First-principles data

As3Ga2In4Sb3 [No. 5], +1.2% uniaxial strain along [001] by PET-OMAD-S+D3(BJ) (machine-learned potential) -> mean atomic volume 28 Å^3/atom
AlBa4FeNb2O12 [No. 38], +3% uniaxial strain along [010] by DFT (PBE) -> net magnetic moment μ 0.2 μ_B/atom
HgZn4S5 [R3m] by PBE0 -> calculated band-gap energy 2.5 eV
Co2H6SnZr [No. 38], -0.8% biaxial strain in the (001) plane by DFT (PBEsol) -> calculated band-gap energy 0.0 eV
C6Cd [No. 191], at 6 GPa by HSE06 hybrid DFT (remark: doubtful: the step to a band edge, which was taken from another method's bands, may not hold here) -> calculated band-gap energy 0.0 eV
CdSe [No. 154], on the lattice of HgSe by HSE06 hybrid DFT -> calculated band-gap energy 0.8 eV; vs experiment: unstrained CdSe (hexagonal): band gap = 1.75 eV (A valence band)
O6ReW, 2D sheet by DFT (PBEsol) (remark: doubtful) -> mean nearest-neighbor separation 1.810 Å, average distance from the Re site to the atoms in its nearest-neighbour shell 1.699 Å
ordered Sn0.3Si0.7 [No. 160], +2% uniaxial strain along [11-20] by DFT (PBEsol) -> mean atomic volume 24 Å^3/atom